Calculated properties

Compound	Functional	Remark	V_Al migration barrier along [1-10] [eV]	V_Al migration barrier along [11-2] [eV]	Energy barrier for migration of aluminum self-interstitials parallel to [1-10] [eV]	Energy barrier for migration of aluminum self-interstitials parallel to [11-2] [eV]
Al self-diffusion along the Σ3 (111)[1-10] symmetric tilt grain boundary in fcc Al	r²SCAN	this method missed its lab check	0.73	0.73	0.14	0.14